With HISS, we obtain for RbKMoCl₄Br₂ [C2, No. 5] a computed band-gap energy of 2.17 eV.